DFT results

According to r²SCAN, NiSi (nickel monosilicide) (space group Pnma) (MnP structure with b < a < c, sheared on the (010) plane in the [100] direction, remaining stresses relaxed to zero) has a separation of the nickel–silicon neighbours most extended by the load when sheared to 15.2% strain of 2.685 angstrom, a separation of the nickel–silicon neighbours most extended by the load when sheared to 16.4% strain of 2.723 angstrom, a separation of the nickel–silicon neighbours most extended by the load when sheared to 17.5% strain of 2.760 angstrom, a separation of the nickel–silicon neighbours most extended by the load when sheared to 18.4% strain of 2.790 angstrom, a separation of the nickel–silicon neighbours most extended by the load when sheared to 19.2% strain of 2.961 angstrom and a separation of the nickel–silicon neighbours most extended by the load when sheared to 21% strain of 3.026 angstrom.